Calculated properties

formula; symmetry; functional; remark; ΔH_f [eV per atom]
CdF₆Tl₂Zn; Fm3̄m; HSE; -; -2.18
Hg₂Pb₂SSe₃; P3m1; MACE-MPA-0 (machine-learned potential); -; -0.29
Ba4CuAuSb2; P4/mmm; PET-OMat-S (machine-learned potential); -; -0.74
Al₆CaNi₂Sr; Amm2; r²SCAN; -; -0.36
Zr3ZnN2; P63/mmc; GGA-PBEsol; -; -1.35
Hf₂In₂MnS₆; C2/m; GGA-PBEsol; -; -1.04
Ag₃F₇Re; Cm; r²SCAN; doubtful: it includes the strain energy of another functional's geometry; -1.66
Br₄IIn₅; C2/m; SCAN; doubtful: it includes the strain energy of another functional's geometry; -0.75